Computed values

(110) ordered In0.5Al0.5P surface (I-42d), 8.0 Å film; r²SCAN+D3(BJ); electron affinity: 3.97 eV
K3Ni2F7 (I4/mmm), O substituting for F (site 3 of 3), 1 in 14; LDA+U (remark: not the ground state); net spin moment of the cell: 9 μB; largest spin moment on one atom: 1.910 μB
ordered In0.5Ga0.5Te, neutral Ga-site vacancy in a sheet, 36-atom cell; r²SCAN+D3(BJ) (remark: doubtful); work function: 5.50 eV
Pt2 S1 Se7 Sn2 (Cm), two-dimensional crystal, 1 layer; r²SCAN; hole mass (harmonic mean over directions): 0.435 m_e